Crystal, Case, Theory, Remark, Fermi-level-independent charge state in the band gap of amorphous In3GaZn2O8 [e]
oxygen vacancy with 2 incorporated fluorine atoms near the interface of amorphous Al2O3 on amorphous In3GaZn2O8, 2.6 Å into the amorphous In3GaZn2O8 from interface 1, hybrid DFT (HSE06), one site in one model; shallow levels aren't counted, 0.00